According to DFT (r2SCAN), Ga3Pt12Sn (P4/mmm) has an Im ε_inter at ħω = 3 eV of 17 and an Im ε_inter at ħω = 5 eV of 7.6.